Calculated properties

r2SCAN run on AgAlPdPt in I4/mmm, #139 finished: ρ_calc = 11.97 g/cm3, mean nearest-neighbour distance = 2.644 Å, unit-cell parameter a = 4.096 Å, c = 14.43 Å, average Al-site bond length (12 nearest neighbors) = 2.682 Å
PBEsol run on SbYZr in P4/nmm, #129 finished: bulk resistivity × MFP, basal plane = 11.16 10⁻¹⁶ Ω m², c-axis resistivity scaling figure of merit (ρ_0λ) = 35.73 10⁻¹⁶ Ω m², Poisson's ratio (Voigt–Reuss–Hill average) = 0.310
PET-OMat-S (machine-learned potential) run on CCoPtY2 in P4/mmm, #123 finished: elastic stiffness coefficient c44 = 30.01 GPa, Poisson's ratio (Voigt–Reuss–Hill average) = 0.308, longitudinal sound velocity v_l (polycrystalline) = 4.784 km s⁻¹, transverse wave speed c_T in a polycrystalline solid = 2.517 km s⁻¹, Θ_D (elastic) = 321.5 K
r2SCAN run on ordered BaS0.5Te0.5 in R3m, #160 (remark: without LO-TO splitting) finished: highest optical phonon frequency at Γ = 182 cm-1